Formula & System & Method & Remark & Energy of the +1/0 charge transition level above the valence-band maximum of silicon [eV] \\
\hline
O vacancy near the interface of HfO$_{2}$/SiO$_{2}$ on Si(110) & d = 0.3 Å into a-SiO$_{2}$ from the first SiO$_{2}$/HfO$_{2}$ interface (interface 2), site bonded to 1×Hf + 1×Si & HISS & one site in one model; a metastable level in HSE06; includes a wider rearrangement of the stack; the same calculation in HSE06 missed its lab check & 0.74 \\